DFT results

We ran DFT (r2SCAN) on the (001) surface of ε-Ti2N (P42/mnm) (6.0 Å film) and found that its electronic DOS in a window of about ±0.2 eV centered on the Fermi energy is 0.937 states/eV per atom.
We ran DFT-LDA on the (10-10) surface of SiC (P63/mmc) (12.4 Å film) and found that its electronic DOS in a window of about ±0.2 eV centered on the Fermi energy is 0.371 states/eV per atom.
When the (110) surface plane of B1 hafnium nitride (film 11.3 angstroms in thickness) is calculated with DFT (r2SCAN), the electronic DOS in a window of about ±0.2 eV centered on the Fermi energy is 0.434 states/eV per atom.
When a 2D form of HfSeTe (P3m1) (1 layer thick) is calculated with DFT-LDA, the electronic DOS in a window of about ±0.2 eV centered on the Fermi energy is 0.248 states/eV per atom.
We ran DFT (PBEsol) on Hf4NbC3N2 (Imm2) and found that its electronic DOS in a window of about ±0.2 eV centered on the Fermi energy is 0.258 states/eV per atom, its Voigt–Reuss–Hill shear modulus is 199.1 GPa, its VRH-averaged elastic modulus E is 481.9 GPa, its Poisson's ratio (Voigt–Reuss–Hill average) is 0.210, its longitudinal acoustic velocity (polycrystalline average) is 6.608 km/s and its transverse acoustic velocity vT in polycrystalline form is 4.002 km/s.
When the (010) surface plane of TiNbSi4 (Amm2) (film 3.5 angstroms in thickness) is calculated with DFT (PBEsol), the electronic DOS in a window of about ±0.2 eV centered on the Fermi energy is 0.967 states/eV per atom.
When the (11-20) surface plane of ScAlAs2 (R-3m) (film 5.7 angstroms in thickness) is calculated with DFT (PBE), the electronic DOS in a window of about ±0.2 eV centered on the Fermi energy is 0.500 states/eV per atom.
We ran optB86b-vdW on the (0001) surface of WPb2 (P6222) (7.6 Å film) and found that its electronic DOS in a window of about ±0.2 eV centered on the Fermi energy is 1.353 states/eV per atom.